Simulation summary

r²SCAN+rVV10 predicts that HfBr4 adsorbed on dried amorphous SiO2, with strained, exposed Si and 1.4 free OH per nm² (coverage 0.69 per nm², intact) (remark: this method missed its lab check; one small patch, and a learned potential made the glass; the surface is metastable, as it has a lower form; at best metastable, as a reacted form is lower in r2SCAN+rVV10) has a ΔE$_{ads}$ (negative means binding) of -1.20 eV.